RPBE//rev-vdW-DF2 predicts that adsorbed SiCH3 on Ru(0001) (remark: the same calculation in rev-vdW-DF2 missed its lab check) has a formation energy referenced to gas-phase CH4, SiH4 and H2 of -1.00 eV.

HSE06 hybrid DFT predicts that interstitial O near the a-HfO2/a-In3GaZn2O8 interface (5.8 Å into the amorphous In3GaZn2O8 from interface 2, bonded to 1 O at charge +2, bonded to 1 Ga + 2 In + 1 Zn at charge -2, Fermi level at the VBM of amorphous In3GaZn2O8, against O2 molecules) (remark: one site in one model; includes a wider rearrangement of the stack; the defect moves or rebonds away from this site; not converged with the cell's size; not checked against measurements) has an E^f (q = +2) of -1.04 eV.

RPBE//rev-vdW-DF2 predicts that Ta atom adsorbed on the Al-terminated Al3Ta(110) surface (remark: the same calculation in rev-vdW-DF2 missed its lab check) has a formation energy relative to Ta(s) of 2.03 eV.

optB88-vdW//rev-vdW-DF2 predicts that adsorbed CH2CH(CH2)O on Ir(211) (remark: the same calculation in rev-vdW-DF2 missed its lab check) has a formation energy referenced to gas-phase CH4, H2O and H2 of 2.01 eV.

optB88-vdW//rev-vdW-DF2 gives adsorbed HCOO on W(110) (remark: the same calculation in rev-vdW-DF2 missed its lab check) a formation energy referenced to gas-phase H2O, CH4 and H2 of -0.29 eV.

r2SCAN meta-GGA predicts that interstitial H near the interface of amorphous Al2O3 on amorphous InGa3Zn2O8 (1.5 Å into the amorphous InGa3Zn2O8 from interface 2, bonded to 1 O at charge +1, bonded to 1 Al + 1 Zn at charge -1, Fermi level at the VBM of amorphous InGa3Zn2O8, against H2 molecules) (remark: one site in one model; not checked against measurements) has an E^f (q = +1) of -2.22 eV and an E^f (q = -1) of 3.20 eV.

optB88-vdW//rev-vdW-DF2 gives cyclo-CH2CH2CHCHCH adsorbed on Ni(111) (remark: the same calculation in rev-vdW-DF2 missed its lab check) a formation energy referenced to gas-phase CH4 and H2 of 4.07 eV.

r²SCAN+rVV10//rev-vdW-DF2 predicts that adsorbed AlH2(N(CH3)3) on RhAl(110) with Al/Rh termination (remark: the same calculation in rev-vdW-DF2 missed its lab check) has an E_f (vs. Al(s), CH4(g), NH3(g), H2(g)) of -0.10 eV.

optB88-vdW//rev-vdW-DF2 gives cyclo-C(CH3)CH2CH2CH2CH2 adsorbed on Rh(111) (remark: the same calculation in rev-vdW-DF2 missed its lab check; some starts fell apart, so it may be short-lived) a formation energy referenced to gas-phase CH4 and H2 of 3.80 eV.

r2SCAN meta-GGA predicts that missing O atom near the interface of an Al2O3 film on Ge(001) (1.4 Å into the amorphous Al2O3 from interface 1, the upper (001) face of Ge against Al2O3, at a site bonded to 1 Al + 1 Ge, Fermi level at the VBM of Ge, against O2 molecules) (remark: one site in one model; includes a wider rearrangement of the stack; not converged with the cell's size; a lower structure may be missing; not checked against measurements) has an E^f (q = +2) of 2.87 eV.

r2SCAN meta-GGA gives an O vacancy holding two H in amorphous In-Ga-Zn oxide (In:Ga:Zn = 1:1:2) (mean over sites, Fermi level at the conduction band minimum, against ½O2 and ½H2) (remark: a learned potential made the glass; not checked against measurements) a defect formation energy E^f[X^q] for q = +2 of 2.57 eV and a defect formation energy E^f[X^q] for q = 0 of 3.72 eV.

r²SCAN+rVV10//rev-vdW-DF2 gives SiCl2I adsorbed on Ru/Si-terminated CsCl-type RuSi(110) (remark: the same calculation in rev-vdW-DF2 missed its lab check) a formation energy w.r.t. HCl(g) + SiH4(g) + HI(g) + H2(g) of -4.33 eV.